Relaxed structures from a DFT study of Mg on Al's site at the As core of the 90° Shockley partial in AlAs (F-43m)

They can include metastable forms and reference structures, such as a clean host or a free molecule. Learned potentials proposed many of the starting structures, and made any amorphous part.

The defect in the dipole's cell (Al287As288Mg, net moment 1 μB), relaxed in r2SCAN:
576
Lattice="19.6482 -19.728 0.0167 22.0094 19.728 -0.0284 0 0 16.0645" pbc="T T T"
Al 22.728 -16.021 0.015
As 15.679 -13.56 0.011
As 22.632 -13.561 0.009
Al 18.005 -12.738 0.011
As 10.998 -10.252 0.023
As 17.976 -10.275 0.006
Al 20.298 -9.456 0.005
As 20.333 -6.997 0.003
As 27.229 -6.998 0.003
Al 22.651 -6.171 0.001
Al 29.536 -6.202 0.022
Al 8.61 -6.128 0.018
As 8.517 -3.67 0.019
As 22.767 -3.719 -0.003
As 29.591 -3.741 0.016
Al 3.813 -2.863 0.011
Al 18.212 -2.873 -0.002
Al 1.102 0.418 0.016
Al 7.926 0.405 0.045
As 35.471 2.832 0.011
As 21.207 2.871 -0.005
Al 23.545 3.705 -0.004
Al 37.794 3.705 -0.013
Al 16.697 3.759 0
As 16.761 6.199 0.007
As 23.643 6.169 0
As 30.674 6.154 0.04
Al 19.059 7.002 0.001
Al 25.973 6.994 0.007
Al 32.999 6.99 0.006
As 12.157 9.423 -0.01
As 19.072 9.453 0.006
As 26 9.46 0.001
Al 14.459 10.219 0.028
Al 21.372 10.283 -0.003
Al 28.328 10.281 0.012
As 21.326 12.743 -0.008
As 28.299 12.748 -0.005
Al 16.721 13.483 -0.004
Al 23.632 13.57 -0.011
As 23.513 16.029 -0.024
Al 18.884 16.83 -0.023
As 3.44 -0.416 0.076
Al 30.624 3.675 0.102
As 14.431 12.663 0.073
Al 31.906 -3.016 0.225
Al 13.975 0.618 0.252
As 32.462 -0.608 0.737
Al 11.649 0.612 1.355
As 34.769 -0.618 1.743
As 12.259 -3.58 1.858
Al 24.353 0.408 1.921
As 10.97 2.935 1.923
As 16.978 -16.844 2.014
Al 19.29 -16.015 2.02
As 19.174 -13.558 2.017
As 26.065 -13.525 1.993
Al 14.476 -12.766 2.021
Al 21.485 -12.736 2.016
As 14.477 -10.282 2.014
As 21.452 -10.278 2.012
As 28.336 -10.273 1.997
Al 16.813 -9.453 2.017
Al 30.651 -9.519 2.008
Al 9.829 -9.399 2.035
Al 23.759 -9.445 2.012
As 30.641 -7.088 2.013
As 16.856 -6.983 2.019
As 23.79 -6.991 2.008
As 9.843 -6.905 2.023
Al 19.194 -6.165 2.014
Al 26.1 -6.173 2.007
Al 12.192 -6.066 1.953
As 5.032 -3.669 2.027
As 19.325 -3.703 2.018
As 26.197 -3.719 1.994
Al 35.143 -3.048 2.013
Al 21.667 -2.862 2.004
Al 28.509 -2.91 2.032
Al 14.701 -2.823 1.981
As 28.853 -0.489 1.977
As 21.995 -0.413 2
Al 17.549 0.408 2.024
Al 39.327 0.432 1.973
As 4.225 2.87 2.001
As 17.776 2.867 2.005
As 24.711 2.868 1.992
Al 34.18 3.58 2.022
Al 20.083 3.702 2.006
Al 27.083 3.708 1.989
Al 6.485 3.757 1.965
Al 13.235 3.8 1.966
As 34.15 6.082 2.003
As 13.299 6.232 2.004
As 20.185 6.162 2.008
As 27.136 6.179 2.025
Al 8.71 7.018 1.956
Al 15.609 6.989 2.012
Al 22.497 6.998 2.008
Al 29.487 6.97 2.05
As 15.616 9.43 2.03
As 22.526 9.462 2.007
As 29.516 9.458 2.023
Al 17.912 10.253 2.014
Al 24.841 10.294 2.008
As 17.871 12.706 2.014
As 24.811 12.759 2.001
Al 20.16 13.548 2.001
Al 27.132 13.595 2.005
As 20.041 16.007 1.986
Al 22.327 16.851 1.984
As 22 19.307 1.993
Al 32.93 -6.304 2.121
Al 7.356 -2.795 2.06
As 15.276 -0.428 2.051
Al 4.645 0.426 2.06
As 31.758 2.776 2.148
As 7.026 -0.345 2.186
As 32.885 -3.869 2.261
Al 31.052 0.394 2.487
As 11.799 -0.395 3.666
Al 11.197 -2.768 3.924
As 38.118 -0.424 3.918
Al 27.717 0.396 3.895
Al 35.735 0.415 3.877
Al 9.855 3.798 3.939
As 20.447 -16.851 4.027
Al 22.746 -16.023 4.031
As 15.679 -13.568 4.023
As 22.631 -13.568 4.024
Al 18.005 -12.742 4.023
Al 24.927 -12.74 4.016
As 10.991 -10.277 4.035
As 17.981 -10.279 4.021
As 24.885 -10.291 4.017
Al 20.303 -9.456 4.019
Al 27.187 -9.492 4.009
Al 13.316 -9.409 4.014
As 27.185 -7.057 4.015
As 20.345 -6.995 4.017
As 13.338 -6.917 3.992
Al 29.502 -6.347 4.028
Al 22.662 -6.16 4.013
Al 15.698 -6.132 4.024
Al 8.685 -6.012 4.033
As 29.489 -3.936 4.013
As 36.285 -3.774 4.041
As 15.802 -3.663 4.03
As 22.788 -3.703 4.009
As 8.716 -3.493 4.037
Al 3.798 -2.87 4.026
Al 18.187 -2.861 4.022
Al 25.111 -2.873 3.998
As 3.467 -0.416 4.035
As 25.397 -0.419 3.976
Al 1.137 0.424 4.007
Al 14.088 0.399 4.004
Al 20.911 0.421 4.031
As 28.21 2.837 4.031
As 14.329 2.865 3.957
As 21.213 2.874 4.015
As 35.451 2.858 4.005
As 7.563 3.01 3.998
Al 16.629 3.689 3.998
Al 23.552 3.705 3.996
Al 37.792 3.698 3.986
As 16.727 6.145 4.016
As 9.856 6.237 3.958
As 23.652 6.174 4.013
Al 12.154 7.022 4.001
Al 19.033 6.972 4.012
Al 25.977 7.018 4.021
Al 32.987 6.957 4.017
As 19.059 9.428 4.016
As 12.151 9.454 4.014
As 26.021 9.49 4.018
Al 14.466 10.207 4.043
Al 21.361 10.269 4.014
Al 28.354 10.325 4.022
As 21.319 12.73 4.008
As 28.361 12.813 4.009
Al 16.723 13.498 4.029
Al 23.624 13.562 4.006
As 23.503 16.021 3.994
Al 18.881 16.851 3.983
As 18.569 -0.417 4.076
Al 30.616 3.62 4.143
As 30.647 6.109 4.08
As 14.45 12.641 4.085
Al 31.693 -3.046 4.269
Al 8.048 0.614 4.272
As 31.194 -0.629 4.822
Al 10.383 0.629 5.351
As 28.883 -0.619 5.794
As 34.815 -0.483 5.921
Al 39.302 0.421 5.935
As 10.973 2.954 5.928
Al 13.252 3.745 5.949
As 16.959 -16.853 6.025
Al 19.28 -16.025 6.032
As 19.166 -13.566 6.034
As 26.065 -13.522 6.04
Al 14.511 -12.727 6.031
Al 21.479 -12.744 6.032
As 14.492 -10.255 6.019
As 21.445 -10.285 6.03
As 28.34 -10.275 6.019
Al 23.752 -9.456 6.022
Al 30.651 -9.508 6.044
Al 9.828 -9.409 6.042
Al 16.827 -9.444 6.027
As 16.87 -6.98 6.02
As 23.777 -7.003 6.024
As 9.841 -6.913 6.038
Al 19.207 -6.164 6.024
Al 26.088 -6.21 6.024
Al 12.189 -6.078 6.019
As 26.159 -3.76 6.021
As 5.014 -3.696 6.026
As 19.341 -3.705 6.02
As 12.248 -3.586 6.017
Al 28.472 -3.039 6.005
Al 21.684 -2.866 6.02
Al 35.127 -2.947 6.032
Al 7.329 -2.816 6.028
As 22.03 -0.418 6.03
Al 24.357 0.436 6.003
As 4.225 2.876 6.03
As 17.738 2.865 6.018
As 24.68 2.887 6.021
Al 20.065 3.695 6.016
Al 27.038 3.703 6.014
Al 34.272 3.692 6.05
Al 6.491 3.761 6.03
As 13.293 6.187 5.996
As 20.172 6.156 6.023
As 27.131 6.172 6.03
As 34.196 6.159 6.025
Al 8.715 7.013 5.979
Al 15.599 6.973 6.022
Al 22.489 6.987 6.019
As 15.613 9.416 6.047
As 22.52 9.452 6.022
As 29.509 9.465 6.036
Al 17.913 10.236 6.024
Al 24.836 10.285 6.024
As 17.88 12.686 6.024
As 24.802 12.747 6.015
Al 20.161 13.552 6.013
Al 27.123 13.575 6.011
As 20.042 16.016 5.994
Al 22.329 16.859 5.998
As 22.009 19.317 5.976
As 30.646 -7.075 6.054
Al 32.946 -6.305 6.106
Al 14.659 -2.829 6.058
As 6.8 -0.408 6.134
As 14.996 -0.374 6.141
Al 4.508 0.419 6.081
Al 17.394 0.42 6.063
Al 29.474 6.983 6.063
As 32.914 -3.868 6.187
As 31.944 2.832 6.171
Al 32.6 0.451 6.489
As 10.355 -0.387 7.692
Al 10.863 -2.81 7.945
Al 27.948 0.42 7.908
Al 35.964 0.394 7.886
Al 9.878 3.787 7.939
As 20.437 -16.852 8.042
Al 22.735 -16.02 8.047
As 15.68 -13.559 8.043
As 22.634 -13.56 8.041
Al 18.006 -12.735 8.043
Al 24.921 -12.697 8.033
As 17.979 -10.271 8.04
As 24.899 -10.25 8.033
Al 20.303 -9.451 8.038
Al 27.21 -9.453 8.026
Al 13.324 -9.436 8.032
As 13.367 -6.96 8.009
As 20.344 -6.988 8.037
As 27.231 -7.001 8.034
Al 15.718 -6.159 8.032
Al 22.665 -6.159 8.035
Al 8.618 -6.123 8.048
As 29.609 -3.758 8.048
As 36.284 -3.801 8.017
As 8.533 -3.656 8.049
As 15.85 -3.697 8.028
As 22.797 -3.696 8.032
Al 3.817 -2.861 8.044
Al 18.215 -2.878 8.032
Al 25.124 -2.861 8.025
As 18.567 -0.431 8.028
As 25.558 -0.415 7.957
As 38.27 -0.436 7.974
Al 1.106 0.42 8.046
Al 20.899 0.421 8.02
As 35.475 2.829 8.041
As 7.635 2.889 8.018
As 21.194 2.873 8.028
As 28.241 2.864 8.007
As 14.352 3.027 8.014
Al 16.678 3.744 8.028
Al 23.532 3.711 8.028
Al 37.798 3.706 8.018
As 9.857 6.221 7.985
As 16.741 6.186 8.036
As 23.637 6.172 8.033
Al 12.164 6.985 8.008
Al 19.046 6.994 8.032
Al 25.969 6.989 8.039
Al 32.987 6.967 8.036
As 12.161 9.417 8.021
As 19.064 9.447 8.037
As 26.001 9.457 8.034
Al 21.367 10.279 8.029
Al 28.329 10.282 8.045
As 21.324 12.741 8.024
As 28.305 12.753 8.028
Al 16.725 13.479 8.026
Al 23.63 13.573 8.021
As 23.515 16.032 8.009
Al 18.888 16.828 8.007
As 10.989 -10.269 8.055
Al 29.543 -6.221 8.054
As 3.448 -0.414 8.107
Al 7.993 0.431 8.088
Al 30.634 3.633 8.127
As 30.65 6.118 8.07
Al 14.464 10.211 8.056
As 14.438 12.653 8.098
Al 14.069 0.631 8.193
Al 31.925 -3.028 8.251
As 32.492 -0.621 8.76
Al 11.519 0.64 9.566
As 34.785 -0.623 9.783
As 12.25 -3.599 9.902
As 16.979 -16.844 10.046
As 19.175 -13.557 10.048
As 26.065 -13.521 10.025
Al 21.486 -12.735 10.047
As 14.476 -10.282 10.047
As 21.454 -10.276 10.044
As 28.338 -10.275 10.03
Al 16.813 -9.453 10.05
Al 30.656 -9.531 10.04
Al 23.761 -9.445 10.044
As 30.65 -7.103 10.042
As 23.794 -6.989 10.041
Al 19.199 -6.164 10.046
Al 26.105 -6.179 10.04
Al 12.188 -6.087 9.989
As 19.334 -3.7 10.05
As 26.203 -3.718 10.036
Al 35.159 -3.055 10.044
Al 14.68 -2.852 10.013
Al 21.679 -2.862 10.039
Al 28.516 -2.934 10.049
As 28.859 -0.475 9.952
As 22.021 -0.411 10.021
Al 17.498 0.419 10.04
Al 24.386 0.424 9.982
Al 39.323 0.432 10.001
As 4.231 2.872 10.034
As 17.755 2.871 10.037
As 24.696 2.877 10.028
As 10.962 2.978 9.968
Al 20.073 3.704 10.039
Al 27.067 3.676 10.046
Al 6.488 3.764 10.004
Al 13.241 3.813 10.037
As 34.149 6.081 10.036
As 13.296 6.238 10.041
As 20.175 6.163 10.04
As 27.14 6.151 10.043
Al 8.711 7.017 9.993
Al 15.61 6.988 10.05
Al 22.49 6.996 10.042
As 22.523 9.461 10.039
Al 17.911 10.251 10.047
Al 24.839 10.297 10.037
As 17.87 12.704 10.047
As 24.811 12.763 10.031
Al 20.159 13.547 10.034
Al 27.134 13.597 10.037
As 20.041 16.006 10.018
Al 22.326 16.851 10.016
As 21.994 19.306 10.017
Al 19.291 -16.014 10.051
Al 14.477 -12.766 10.053
Al 9.825 -9.408 10.068
As 16.859 -6.981 10.052
As 9.837 -6.912 10.056
Al 32.941 -6.323 10.146
As 5.038 -3.664 10.059
Al 7.363 -2.79 10.091
As 15.177 -0.424 10.087
Al 4.657 0.429 10.085
Al 34.192 3.582 10.051
Al 29.485 6.958 10.085
As 15.615 9.428 10.064
As 29.513 9.447 10.054
As 7.053 -0.336 10.207
As 31.764 2.786 10.181
As 32.907 -3.893 10.275
Al 31.092 0.408 10.473
As 11.811 -0.414 11.778
Al 27.739 0.385 11.937
Al 35.738 0.414 11.921
As 24.886 -10.29 12.049
Al 27.188 -9.491 12.042
Al 13.315 -9.412 12.049
As 27.188 -7.055 12.048
As 20.348 -6.995 12.049
As 13.338 -6.919 12.029
Al 29.508 -6.351 12.049
Al 22.665 -6.16 12.049
As 29.508 -3.942 12.028
As 22.794 -3.702 12.044
Al 18.181 -2.861 12.049
Al 25.117 -2.873 12.046
Al 11.184 -2.799 11.971
As 3.455 -0.417 12.047
As 25.413 -0.419 12.026
As 38.12 -0.425 11.951
Al 1.129 0.424 12.029
Al 20.885 0.422 12.04
As 14.331 2.876 12.015
As 21.207 2.873 12.041
As 35.451 2.857 12.039
As 7.559 3.016 12.038
Al 16.635 3.695 12.048
Al 23.55 3.701 12.048
Al 37.792 3.697 12.019
Al 9.85 3.803 12.021
As 9.856 6.24 11.997
As 23.65 6.171 12.043
Al 12.156 7.021 12.048
Al 25.976 7.014 12.041
As 26.019 9.487 12.04
Al 21.36 10.269 12.048
As 21.318 12.73 12.041
As 28.358 12.81 12.04
Al 23.623 13.561 12.038
As 23.501 16.02 12.025
Al 18.881 16.849 12.017
As 20.444 -16.851 12.057
Al 22.743 -16.022 12.062
As 15.679 -13.568 12.055
As 22.63 -13.567 12.055
Al 18.005 -12.742 12.055
Al 24.926 -12.738 12.05
As 10.99 -10.279 12.068
As 17.982 -10.279 12.052
Al 20.305 -9.456 12.052
Al 15.696 -6.13 12.055
Al 8.681 -6.016 12.069
As 36.286 -3.776 12.08
As 15.795 -3.657 12.062
As 8.707 -3.496 12.074
Al 3.795 -2.87 12.058
As 18.527 -0.413 12.085
Al 14.09 0.417 12.109
As 28.208 2.831 12.074
As 16.726 6.149 12.055
As 30.646 6.105 12.115
Al 19.033 6.973 12.051
Al 32.987 6.954 12.053
As 19.057 9.429 12.051
As 12.152 9.453 12.051
Al 14.467 10.206 12.08
Al 28.353 10.321 12.053
As 14.45 12.639 12.122
Al 16.723 13.496 12.064
Al 30.612 3.616 12.185
Al 31.723 -3.068 12.271
Al 8.038 0.619 12.315
As 31.251 -0.651 12.754
Al 10.349 0.616 13.444
As 29.001 -0.63 13.745
As 16.867 -6.98 14.05
As 19.332 -3.706 14.046
Al 28.491 -3.011 14.009
Al 21.672 -2.867 14.049
As 34.816 -0.48 13.965
As 21.996 -0.419 14.033
Al 39.303 0.42 13.969
As 10.984 2.941 13.983
Al 13.269 3.739 14.031
As 13.294 6.185 14.039
As 27.127 6.195 14.048
Al 8.712 7.015 14.019
As 24.8 12.743 14.044
Al 20.16 13.553 14.047
Al 27.12 13.571 14.044
As 20.04 16.016 14.029
Al 22.328 16.859 14.031
As 22.01 19.317 14.006
As 16.957 -16.853 14.057
Al 19.277 -16.026 14.063
As 19.166 -13.566 14.065
As 26.062 -13.522 14.073
Al 14.511 -12.729 14.063
Al 21.479 -12.743 14.064
As 14.492 -10.257 14.052
As 21.446 -10.284 14.062
As 28.338 -10.272 14.052
Al 23.753 -9.453 14.055
Al 30.648 -9.5 14.078
Al 9.829 -9.404 14.075
Al 16.826 -9.444 14.058
As 30.642 -7.066 14.088
As 23.781 -7.001 14.058
As 9.841 -6.91 14.072
Al 32.943 -6.298 14.142
Al 19.202 -6.164 14.054
Al 26.093 -6.197 14.057
Al 12.189 -6.071 14.057
As 5.007 -3.7 14.058
As 26.173 -3.749 14.061
As 12.247 -3.58 14.061
Al 35.124 -2.945 14.069
Al 7.317 -2.81 14.069
Al 14.661 -2.803 14.095
As 6.747 -0.41 14.142
Al 4.474 0.416 14.099
Al 17.378 0.418 14.105
Al 24.329 0.417 14.058
As 4.214 2.876 14.061
As 17.752 2.863 14.054
As 24.696 2.875 14.057
Al 20.072 3.691 14.051
Al 27.056 3.729 14.076
Al 34.262 3.688 14.083
Al 6.482 3.76 14.072
As 20.178 6.155 14.055
As 34.196 6.158 14.059
Al 15.599 6.975 14.066
Al 22.494 6.986 14.053
Al 29.475 6.99 14.099
As 15.612 9.419 14.085
As 22.521 9.451 14.053
As 29.511 9.471 14.067
Al 17.913 10.238 14.06
Al 24.837 10.28 14.052
As 17.879 12.688 14.06
As 32.908 -3.861 14.226
As 14.995 -0.356 14.227
As 31.934 2.83 14.209
Al 32.583 0.441 14.497
As 10.215 -0.411 15.723
Al 35.964 0.399 15.923
Mg 27.923 0.454 15.891
As 13.371 -6.953 16.042
Al 10.834 -2.792 15.973
As 25.463 -0.467 15.998
As 38.271 -0.434 16.011
Al 20.901 0.419 16.044
As 7.627 2.879 16.047
As 28.274 2.975 16.05
Al 9.877 3.774 15.993
As 9.854 6.214 16.018
Al 12.16 6.988 16.046
As 20.432 -16.854 16.075
Al 24.919 -12.697 16.067
As 24.898 -10.25 16.066
Al 13.33 -9.426 16.065
Al 27.207 -9.448 16.059
Al 15.72 -6.152 16.063
As 36.279 -3.798 16.055
As 15.851 -3.695 16.057
Al 25.078 -2.866 16.056
As 18.58 -0.432 16.053
As 14.412 3.014 16.052
